formula & space group & system & functional & remark & result \\
\hline
Rb2TiCl4Br2 & I4/mmm & - & DFT (r2SCAN) & doubtful & orientationally averaged effective hole mass (harmonic average) 1.373 mₑ \\
RbNaMg2Sb2 & #99 & - & PBEsol+D3(BJ) & doubtful & orientationally averaged effective hole mass (harmonic average) 0.484 mₑ \\
ZnCdAt4 & #82 & 1:1 superlattice & DFT (r2SCAN) & - & orientationally averaged effective hole mass (harmonic average) 0.541 mₑ; highest phonon frequency at q = 0 for the cell used in the calculation 156.3 1/cm \\
MgCdSi2P4 & #82 & - & GLLB-SC & - & orientationally averaged effective hole mass (harmonic average) 0.416 mₑ \\